Computed values

We ran r2SCAN+U+rVV10 on MnInO(AsO4) (Pnma) and found that its volume is 13 Å³ per atom.
When orthorhombic NiGe (Pnma) is calculated with r2SCAN, the net magnetic moment is 0.0 μB per atom.
When NbF4 (I4/mmm) is calculated with r2SCAN+rVV10, the formation energy is -3.3 eV per atom.
When the (010) surface of GaSe (Iba2) is calculated with r2SCAN+rVV10, the surface energy is 0.4 J/m².
When WRu (P6̄m2) is calculated with r2SCAN, the net magnetic moment is 0.0 μB per atom.
We ran r2SCAN+U on Ba₂BiGaO₅ (Pbcm) and found that its net magnetic moment is 0.0 μB per atom.
When CoAu₂Te₅ (P6̄m2) is calculated with r2SCAN+rVV10, the volume is 26 Å³ per atom.
We ran r2SCAN on the (310) surface of Ti₄MnC₅ (I4/m) and found that its work function is 4.4 eV.